compound	symmetry	case	method	remark	computed bandgap [eV]	experimental value
alpha-Mg2C3	-	under +2.25% shear between [001] and [010]	HSE	-	2.45	-
monoclinic Ag2CdSiSTe3	Cm, monoclinic	-	HSE	-	1.13	-
SnCdSeTe	P63mc	-	HSE	-	0.80	-
orthorhombic IF3	Cmc2_1, orthorhombic	at 2 GPa	HSE06+D3(BJ)	-	2.94	-
monoclinic ZnCd2Al3Bi3Te3	Cm, monoclinic	-	HSE	-	0.73	-
cubic MgTe	F-43m, cubic	under +2.25% shear between [001] and [110]	HSE	-	3.20	unstrained MgTe (zincblende, F-43m): band gap = 3.4 eV (direct, low temperature)
ZrS2Br2	C2/m	-	HSE06+D3	-	2.40	-
trigonal ordered Mg0.5Hg0.5Te	P3m1, trigonal	-	HSE	-	1.00	-
ScGaN2	Cm	-2% uniaxial strain along [010]	GGA-PBEsol	-	1.94	-
monoclinic ordered CrSe1.25S0.75	Cm, monoclinic	-	HSEsol	doubtful: a missing or small moment may come from starting with too little spin, or none	0.75	-
monoclinic ordered Sn0.5Ge0.5Se2	C2/m, monoclinic	biaxially strained by -1.5% in the (100) plane	rVV10	-	0.00	-
TiHfNi	Fmmm	on the lattice of TiTaNi	HSE12+SOC	-	0.00	-
orthorhombic Ga4AlP4As	Imm2, orthorhombic	biaxially strained by +1.6% in the (010) plane	DD-r2SCANH	-	2.15	-
monoclinic RbHS	P2_1/m, monoclinic	fixed CsHS cell	HSEsol	-	3.86	-
tetragonal VTa2W3	P4/mmm, tetragonal	fixed TiTa2W3 cell	optB88-vdW	-	0.00	-
orthorhombic Cu5Al	Cmmm, orthorhombic	fixed Ni5Al cell	r²SCAN	-	0.00	-